r²SCAN+rVV10 run on fluorinated monoclinic HfO₂(1̄11) surface (18.3 F/nm²), surface F atom (bonded to Hf; 0.5 Å below the adsorbate-free surface's top heavy atom) beside intact adsorbed hexafluoroacetylacetone (enol), coverage 0.76 per nm² (remark: the surface is metastable, as it has a lower form; a bond of the surface opens) finished: bonded F–Hf distance = 1.92 angstrom
r²SCAN+rVV10 run on bare Cu(111) slab, F atom (bonded to Hf; one of 2 alike) of intact adsorbed HfF4, coverage 1.14 per nm² finished: bonded F–Hf distance = 1.88 angstrom, height above the topmost non-hydrogen atom of the adsorbate-free surface = 3.7 angstrom